Calculated properties

Q: What does RPA@r²SCAN give for La2PtTe (space group R-3m)?
A: The E_f is -1.38 eV/atom.

Q: What does DFT (r2SCAN) give for La₂CuAg (space group R3m)?
A: The E_f is -0.02 eV/atom.

Q: What does hybrid DFT (HSE06) give for CsRbSe (space group P4₂/mmc)?
A: The E_f is -1.16 eV/atom.

Task: estimate the MS1 result for Mg₃TiRh₄ (space group P4/mmm).
Answer: E_f -0.70 eV/atom

Task: estimate the r²SCAN+D3(BJ) result for InNbO₄ (space group Cmmm).
Answer: E_f -2.47 eV/atom

Q: What does hybrid DFT (HSE06) give for BaPtPb3 (space group I4mm)?
A: The E_f is -0.56 eV/atom.

Task: estimate the LAK result for Ba₃Mg₃AsN₂H₃ (space group R3).
Answer: E_f -0.62 eV/atom

When SrHfO3 (Pnma) is measured, the formation enthalpy is -3.6969 eV/atom (298 K).
Task: estimate the N12 result for SrHfO₃ (space group Cmcm) (remark: doubtful: it includes the strain energy of another functional's geometry).
Answer: E_f -3.23 eV/atom

Task: estimate the MS2 result for TiRu₂Ge (space group P4/mmm).
Answer: E_f -0.72 eV/atom

Q: What does WC give for LaYCdZn (space group P4mm)?
A: The E_f is -0.34 eV/atom.

Task: estimate the hybrid DFT (HSE06) result for Ba4Sr2Te5S (space group Cm).
Answer: E_f -2.04 eV/atom

Q: What does hybrid DFT (HSE06) give for CaCuSi₃ (space group I4mm)?
A: The E_f is -0.22 eV/atom.

Task: estimate the DFT (PBEsol) result for Na₂VI₃F (space group Immm).
Answer: E_f -1.34 eV/atom

Task: estimate the SevenNet-0 (machine-learned potential) result for orthorhombic BeSiN2 (space group Pna21).
Answer: E_f -1.28 eV/atom

Q: What does MACE-MPA-0 (machine-learned potential) give for Ga₃AlN₃As (space group Pm)?
A: The E_f is -0.42 eV/atom.

Q: What does DFT (PBEsol) give for Ge₂O₃ (space group P2₁/c)?
A: The E_f is -1.43 eV/atom.

Task: estimate the MS0 result for TiSe₂ (space group Fd-3m).
Answer: E_f -1.18 eV/atom

Task: estimate the DFT (LDA) result for perovskite YGaO₃ (space group Pnma) (remark: doubtful: it includes the strain energy of another functional's geometry).
Answer: E_f -3.07 eV/atom

Q: What does DFT (r2SCAN) give for Ca8N2Bi2TeSe (space group Amm2)?
A: The E_f is -1.42 eV/atom.

Q: What does PET-OMat-S (machine-learned potential) give for BaScMg₂In₂ (space group P-3m1)?
A: The E_f is -0.30 eV/atom.

Task: estimate the rVV10 result for Ca₂Rh₃Zn (space group R-3m).
Answer: E_f -0.51 eV/atom

Task: estimate the DFT (PBEsol) result for MgGeAs2 (space group I-42d).
Answer: E_f -0.23 eV/atom

Q: What does DFT (PBEsol) give for La₂Al₂Se₃S (space group Cm)?
A: The E_f is -1.42 eV/atom.

Task: estimate the DFT (PBEsol) result for Mg₃Cd₅S₈ (space group R3m).
Answer: E_f -0.93 eV/atom